Computed values

Task: estimate the PBEsol result for WRh3 intermetallic in #194 (remark: doubtful: it includes the strain energy of another functional's geometry).
Answer: energy of formation -0.3 eV/atom

Q: What does PET-OMat-S (machine-learned potential) give for ordered RuGe0.5Si0.5 in #123?
A: The energy of formation is -0.4 eV/atom.

Task: estimate the PBEsol result for molybdenum phosphide (MoP) in #194 (input structure in space group P63mc).
Answer: energy of formation -0.7 eV/atom

Task: estimate the r2SCAN+D3(BJ)-ATM result for barium aluminum niobium oxide (Ba2AlNbO6) in #123.
Answer: energy of formation -3.2 eV/atom

Task: estimate the r²SCAN result for Zn3GaPAs2 in P-6m2.
Answer: energy of formation 0.0 eV/atom

Q: What does r2SCAN+rVV10 give for TiMoSe3Te in #11 (remark: doubtful: it includes the strain energy of another functional's geometry)?
A: The energy of formation is -0.9 eV/atom.

When GeBi2Te4 (R-3m) is measured, the formation enthalpy is -114 kJ/mol, or -0.169 eV/atom.
Task: estimate the LDA result for GeBi2Te4 in R3m.
Answer: energy of formation -0.1 eV/atom

Q: What does SevenNet-0 (machine-learned potential) give for lithium bismuth lead oxide (LiBiPb2O6) in #123?
A: The energy of formation is -0.8 eV/atom.

Task: estimate the PBE result for YRu4Al8 intermetallic in #139 (remark: doubtful: it includes the strain energy of another functional's geometry).
Answer: energy of formation -0.5 eV/atom

Experiment gives AgCl (Fm-3m) a formation enthalpy of -127.1 kJ/mol (chlorargyrite, 298.15 K).
Task: estimate the r²SCAN result for chlorargyrite (AgCl) (relaxed from the rocksalt structure).
Answer: energy of formation -0.6 eV/atom

Q: What does SCAN give for magnesium tin nitride (MgSnN2) in #160 (remark: doubtful: it includes the strain energy of another functional's geometry)?
A: The energy of formation is -0.3 eV/atom.

Q: What does revPBE give for a nanosheet of GeSSe?
A: The energy of formation is -0.1 eV/atom.

Q: What does r²SCAN give for PtGe2Se3 in #71 (remark: doubtful: it includes the strain energy of another functional's geometry)?
A: The energy of formation is -0.1 eV/atom.

Task: estimate the PBEsol result for antiperovskite GaMn3C (ferromagnetic).
Answer: energy of formation -0.2 eV/atom

Q: What does PBE give for sodium palladium iodide (Na2PdI6) in #139?
A: The energy of formation is -0.7 eV/atom.

Task: estimate the r²SCAN result for In6PAs5 in #156.
Answer: energy of formation -0.4 eV/atom

Q: What does LDA give for gold zinc gallium arsenide (AuZnGaAs2) in #10?
A: The energy of formation is 0.1 eV/atom.

Task: estimate the r²SCAN result for ordered SnS0.25Se1.75 in #156 (remark: doubtful: it includes the strain energy of another functional's geometry).
Answer: energy of formation -0.1 eV/atom

Task: estimate the LDA result for indium silver oxide (InAgO) in #12 (remark: doubtful: it includes the strain energy of another functional's geometry).
Answer: energy of formation -0.4 eV/atom

Q: What does PBE give for Li2GeS3 in #9?
A: The energy of formation is -0.9 eV/atom.

Q: What does PET-OMat-S (machine-learned potential) give for hafnium nickel silicide (HfNiSi2) in #123?
A: The energy of formation is -0.4 eV/atom.

Q: What does PBEsol give for MgZnSSe in P3m1?
A: The energy of formation is -1.0 eV/atom.

Task: estimate the LDA result for rhenium molybdenum oxide (ReMoO6) in #123.
Answer: energy of formation -2.1 eV/atom

Q: What does PBEsol give for tantalum chloride (Ta2Cl) in #12?
A: The energy of formation is -0.1 eV/atom.

Q: What does r²SCAN give for barium lead tin oxide (Ba2PbSnO6) in #123 (remark: doubtful: it includes the strain energy of another functional's geometry)?
A: The energy of formation is -2.2 eV/atom.

Task: estimate the PBE result for Ge7C in #156 (remark: doubtful: it includes the strain energy of another functional's geometry).
Answer: energy of formation 0.4 eV/atom

In the lab, Cr2CoO4 (Fd-3m) shows a formation enthalpy of -1432.2 kJ/mol (spinel, 298 K).
Q: What does PBEsol give for cochromite (Cr2CoO4)?
A: The energy of formation is -1.7 eV/atom.

Task: estimate the MACE-MPA-0 (machine-learned potential) result for titanium zirconium tantalum silicide (TiZr2TaSi4) in #25.
Answer: energy of formation -0.5 eV/atom

Q: What does PBEsol give for BaSn in Cmcm?
A: The energy of formation is -0.7 eV/atom.

Q: What does TPSS give for ordered Sn0.25Ge0.125Si0.625 in #156 (remark: doubtful: it includes the strain energy of another functional's geometry)?
A: The energy of formation is 0.2 eV/atom.

Q: What does PBEsol give for HfNb3Si4 in Pmmm?
A: The energy of formation is -0.4 eV/atom.

Q: What does RPBE give for MoGe2 in Pnma?
A: The energy of formation is -0.1 eV/atom.